Crystal, Space group, Case, Functional, Remark, Result, measured
CuEr2KS4(130) surface, "Cmcm, no. 63", different surface termination, r²SCAN, -, surface energy 0.66 J/m2, -
Al2CuGaO10Si2, "Pca2_1, no. 29", -, HSE06, -, calculated band gap 2.53 eV, -
AlP, Fd-3, -, r²SCAN, -, energy of formation -0.39 eV/atom, "AlP (cubic, F-43m): formation enthalpy = -164.4 kJ/mol (298 K)"
LaPd5, "P6/mmm, no. 191", -, r²SCAN, -, shear modulus 47 GPa; Young's modulus 126 GPa, -
Be4Cd15S20Tl, "P1, no. 1", -, r²SCANh, -, volume 22.8 Å³/atom, -
Co12Zn3GaN3, R-3m, -, r²SCAN, -, calculated band gap 0.00 eV, -
Na2PbS2, "P-3m1, no. 164", -, r²SCAN, -, volume 24.3 Å³/atom, -
Bi6InMg8(0001) surface, "R-3, no. 148", -, r²SCAN+rVV10, -, surface energy 0.40 J/m2, -
Ag3F12Zn4, "Im-3, no. 204", -, r²SCAN, -, energy of formation -2.08 eV/atom, -
COTi3, "P3_112, no. 151", -, r²SCAN, -, density 4.92 g/cm³; energy above competing phases 41 meV/atom; cohesive energy 6.50 eV/atom; states at Fermi level 0.65 per eV per atom, -
Au3La3Sb4, "I-43d, no. 220", -, r²SCAN+rVV10, -, volume 26.3 Å³/atom, -
AlBe2Gd3O8, "P2_1/c, no. 14", H interstitial defect (H_{i}), r²SCAN, may include the filling of a band, binding energy of one added H atom -2.22 eV, -